Simulation summary

Formula & Symmetry & Theory & Remark & Energy of mixing ΔE_mix (reference states: Nb3Co8 and Nb3Ni8, both in space group C2/m) [meV per atom] \\
\hline
Co3 Nb3 Ni5 & Cm, #8 & GGA-PBEsol & doubtful: it includes the strain energy of another functional's geometry & 14.21 \\